compound; system; theory; remark; alloy formation energy referenced to the corresponding MoTe2 and MoSe2 sheets [meV/atom]
ordered MoTe1.5Se0.5; two-dimensional structure; SevenNet-0 (machine-learned potential); doubtful; -9.586
Mo3TeSe5; two-dimensional structure; Stillinger-Weber (force field); doubtful: the cell and its end members may not have kept one structure; 9.800
ordered MoTe0.5Se1.5; two-dimensional structure; rSCAN; doubtful: it includes the strain energy of another functional's geometry; -19.51
MoTeSe; two-dimensional structure; SCAN; doubtful: it includes the strain energy of another functional's geometry; 13.24
Mo3Te2Se4; two-dimensional structure; HSEsol; doubtful: it includes the strain energy of another functional's geometry; 8.274